{"formula": "monoclinic hafnium(IV) oxide", "sg": "P2_1/c", "case": "complex of substitutional fluorine on the oxygen site and substitutional scandium on the hafnium site (F_O–Sc_Hf)", "xc": "PBE0", "Eb (positive if bound) for (F_O–Sc_Hf)⁺¹ from F_O⁺¹ + Sc_Hf⁰ [eV]": 0.20, "Eb (positive if bound) for (F_O–Sc_Hf)⁰ from F_O⁺¹ + Sc_Hf⁻¹ [eV]": 0.54, "Eb (positive if bound) for (F_O–Sc_Hf)⁻¹ from F_O⁰ + Sc_Hf⁻¹ [eV]": 0.40}
{"formula": "α-aluminum(III) oxide", "sg": "R-3c", "case": "complex of substitutional nitrogen on the oxygen site and an aluminum vacancy (N_O–V_Al)", "xc": "HSE06", "remark": "N_O–v_Al(-4) may not be converged; N_O–v_Al can rearrange into a lower defect; v_Al can rearrange into a lower defect", "Eb (positive if bound) for (N_O–V_Al)⁻⁴ from N_O⁻¹ + V_Al⁻³ [eV]": -1.21}
{"formula": "m-zirconium(IV) oxide", "case": "complex of substitutional nitrogen on the oxygen site and substitutional niobium on the zirconium site (N_O–Nb_Zr)", "xc": "HSE06", "remark": "N_O–Nb_Zr(+6) may not be converged", "Eb (positive if bound) for Fermi level at the host's own trapped hole's level [eV]": -0.37}